- orthorhombic molybdenum mononitride (No. 62), La diffusing by the vacancy mechanism, Mo-site substitution plus Mo vacancy, b < c < a cell convention: optB86b-vdW on r²SCAN geometries (remark: not checked against measurements; the perfect host can distort, which makes this less sure; a structure wasn't relaxed in its final electronic state; activation energies built on it missed their lab check) migration barrier (along [010]) 3.52 eV, upper bound on the migration barrier (within the (100) plane) 4.01 eV, upper bound on the migration barrier (in all three dimensions) 4.13 eV, top of the highest hop in which the guest moves (above the lowest guest-vacancy pair) 0.20 eV